Simulation summary

| compound | symmetry | case | theory | remark | minimum P-N bond distance at the defect site [angstrom] |
|---|---|---|---|---|---|
| β-Si₃N₄ | P6₃/m, hexagonal | complex formed by Mg replacing Si and P replacing Si, charge -1, C1 symmetry | RPBE at r2SCAN's lattice | further local modes may be missing | 1.576 |